Simulation summary

Formula	Space group	System	Theory	Theoretical band-gap energy [eV]
(110) half-Heusler TiRhSb surface	-	8.6 Å thick layer	r2SCAN+D3(BJ)-ATM	0.3
intermetallic YAu$_2$Ga$_2$	I4/mmm	-	LDA	0.0